Computed values

Compound & Space group & System & Functional & Surface energy [J/m2] \\
\hline
Ti$_{4}$ZnBi$_{2}$(3 1 0) surface & I4/mcm, no. 140 & - & r²SCAN+rVV10 & 1.38 \\
MgZn2-type ZrTc$_{2}$(11$\bar{2}$1) surface & - & - & PBEsol & 2.88 \\
Ag$_{4}$SnP$_{10}$(0001) surface & R3m, no. 160 & - & r2SCAN & 0.51 \\
Pd$_{9}$ZnSb$_{2}$(1 1 3) surface & P4/mmm, no. 123 & - & r2SCAN & 1.21 \\
CuTaO$_{3}$(02$\bar{2}$1) surface & R$\bar{3}$c, no. 167 & - & r2SCAN & 0.88 \\
Sr$_{3}$Au$_{8}$Sn$_{3}$(1 1 0) surface & Pnnm, no. 58 & - & r2SCAN & 0.69 \\
chalcopyrite ZnSnAs$_{2}$(1 0 3) surface & - & - & r²SCAN+rVV10 & 0.89 \\
NaPb4Se5 & Immm & (011) surface & r²SCAN+rVV10 & 0.45 \\
Ag2GaBSe4 & I-4 & (121) surface & r2SCAN & 0.41 \\
Hf$_{2}$TiO$_{6}$(0 1 0) surface & Pbcn, no. 60 & - & r2SCAN & 1.31 \\
Zr2W3Si4 & Pnma & (011) surface & r2SCAN & 2.11 \\
MgZnSnO$_{4}$(1 1 0) surface & P4$_{1}$22, no. 91 & - & r2SCAN & 1.36 \\
HgGeTe & Pnma & (100) surface & r²SCAN+rVV10 & 0.26 \\
Hf$_{5}$NbN$_{6}$(1 3 1) surface & C2/m, no. 12 & - & r2SCAN & 1.59 \\
Ta$_{2}$Nb$_{3}$(1 0 5) surface & I4/mmm, no. 139 & - & r2SCAN & 2.35 \\
YNi$_{4}$In$_{6}$(1 1 2) surface & I$\bar{4}$2m, no. 121 & NSP calculation & r2SCAN & 1.28 \\
Li$_{2}$BaSrH$_{6}$(3 1 1) surface & Fm$\bar{3}$m, no. 225 & - & r2SCAN & 0.71 \\
ScNb$_{2}$O$_{6}$(1 1 $\bar{1}$) surface & P2$_{1}$/c, no. 14 & - & r2SCAN & 0.73 \\
Hf2InC MAX phase & P63/mmc & (10-11) surface & r2SCAN & 2.08 \\
CaMgZn & Amm2 & (211) surface & r2SCAN & 0.77 \\
YTeF(0 2 1) surface & Cmcm, no. 63 & - & r2SCAN & 0.41 \\
LiSmW2O8 & P-1 & (01-1) surface & r2SCAN & 0.62 \\
V$_{3}$Zn$_{3}$N(1 1 0) surface & Fd$\bar{3}$m, no. 227 & - & r2SCAN & 2.18 \\
PtZn$_{4}$(1 2 1) surface & I4/m, no. 87 & - & r2SCAN & 1.00 \\